At the DFT (r2SCAN) level, a Ga atom (bonded to 4 O; to 5 O without the defect; 2.45 Å from the defect) at an O vacancy (charge 0; the missing O was bonded to 2 Ga and 2 Zn; nearest metals Ga at 1.5 Å, Zn at 1.8 Å, Zn at 1.9 Å, Ga at 2.4 Å and Zn at 3.5 Å) in amorphous phase of InGaZnO₄ (3 K/ps quench) (remark: not checked against measurements; a learned potential made the glass; with the core hole its sign may differ) shows a Ga 1s binding energy shift without final-state effects, relative to the Ga average in the defect-free film of -0.02 eV and an initial-state Ga 1s core-level binding energy shift relative to the same atom in the defect-free structure of 0.06 eV.

According to DFT (r2SCAN), a Ga atom (bonded to 5 O; 3.35 Å from the defect) at an O vacancy holding one H (charge +1; as H on metal; the missing O was bonded to 2 Ga and 2 Zn; nearest metals Zn at 1.8 Å, Zn at 2.0 Å, Ga at 2.5 Å, Zn at 3.0 Å and Ga at 3.0 Å) in amorphous gallium-zinc oxide (1:1 Ga:Zn) (remark: not checked against measurements; a learned potential made the glass; without the cell's charged background, about 0.2 eV higher per unit of positive charge; with the core hole its sign may differ) has a Ga 1s binding energy shift without final-state effects, relative to the Ga average in the defect-free film of 0.23 eV and an initial-state Ga 1s core-level binding energy shift relative to the same atom in the defect-free structure of 0.09 eV.

At the DFT (r2SCAN) level, a Ga atom (bonded to 4 O; 3.48 Å from the defect) at an O vacancy holding one H (charge -1; as H on metal; the missing O was bonded to 1 Ga and 2 Zn; nearest metals Zn at 2.0 Å, Zn at 2.0 Å, Ga at 2.1 Å, In at 2.6 Å and Ga at 3.3 Å) in a-InGaZnO (In:Ga:Zn = 5:1:3) (remark: not checked against measurements; a learned potential made the glass; metals trap two of the electrons, and in HSE06 such forms are almost never as stable as charge +1; without the cell's charged background, about 0.2 eV higher per unit of positive charge; with the core hole its sign may differ) shows a Ga 1s binding energy shift without final-state effects, relative to the Ga average in the defect-free film of -0.12 eV and an initial-state Ga 1s core-level binding energy shift relative to the same atom in the defect-free structure of 0.07 eV.

According to DFT (r2SCAN), a Ga atom (bonded to 5 O; 3.19 Å from the defect) at an O vacancy holding two H (charge +2; as one H on metal and a hydroxyl; the missing O was bonded to 2 Ga and 2 Zn; nearest metals Ga at 1.8 Å, Zn at 2.2 Å, Ga at 2.3 Å, Zn at 2.5 Å and Ga at 3.2 Å) in amorphous Ga-Zn oxide (Ga:Zn = 5:1) (remark: not checked against measurements; a learned potential made the glass; without the cell's charged background, about 0.2 eV higher per unit of positive charge; with the core hole its sign may differ) has a Ga 1s binding energy shift without final-state effects, relative to the Ga average in the defect-free film of 0.26 eV and an initial-state Ga 1s core-level binding energy shift relative to the same atom in the defect-free structure of 0.17 eV.